Calculated properties

Formula; Space group; Case; Functional; WF [eV]
HfCuGeSi; P4/nmm; (100) surface, 11.1 Å film; PBEsol; 4.44
MgLaY; I4mm, no. 107; (100) slab, 7.5-Å-thick slab; PBEsol; 3.04
Ir2CoGe4; -; (110)-cut slab, film thickness ~10 Å, plane indexed on the ordered lattice, Si replacing the outermost Ge atoms; SG4; 4.73
Y5Cu4Ga; P4/mmm, no. 123; (110) slab, 9.7-Å-thick slab; r2SCAN; 3.35
Au2InSn; -; (11-20) film, about 8 Å thick (on the ordered crystal's own axes), with Ag for the outermost In; r2SCAN; 4.47
Fe4Ni; R-3m; (10-11) surface, 8.4 Å film; PBEsol; 4.45
NbFeNiGa; I-4m2, no. 119; (100) slab, 5.8-Å-thick slab; mBEEF; 4.27
W2Ga2Al7; C2/m, no. 12; (010) slab, 8.1-Å-thick slab; r2SCAN; 4.08
Cu8In; I4/mmm, no. 139; (100) slab, 15.5-Å-thick slab; r2SCAN; 4.32
MgAgF4; P2_1/c, no. 14; (001) slab, 10.8-Å-thick slab; TASK; 6.93
RhNiP; P4/nmm; (100) surface, 6.9 Å film; LDA; 5.18
YPt4Ge; Pmma, no. 51; (001) slab, 6.8-Å-thick slab; HSE06; 3.55
CoSn4; I4_1/acd, no. 142; (001) slab, 17.3-Å-thick slab; PBEsol; 4.23
Sc2GeTe; R3m; (11-20) surface, 5.9 Å film; PBEsol; 3.92
WMo2Ru3; P-6m2, no. 187; (11-20) slab, 5.5-Å-thick slab; PBEsol; 4.46
SrCa5Zn6; Cmmm; (010) surface, 7.8 Å film; HSE06; 3.15